Calculated properties

compound & symmetry & method & result \\
\hline
YTeBr & Pmmn & HSE06 & calculated band gap 1.97 eV \\
ZnSiAsP & Cc & r²SCAN & bulk modulus 85 GPa \\
Y8TiN6 & R-3 & Meep, on r2SCAN & wire-grid extinction ratio at 365 nm 8.9 dB; wire-grid transmittance at 365 nm 71 % \\
NiSnF$_4$ & P-1 & r2SCAN+U & energy of formation -2.34 eV/atom \\